Calculated properties

compound; symmetry; functional; atomic volume [Å^3/atom]
Ca2FeN2; Ibam; r2SCAN; 14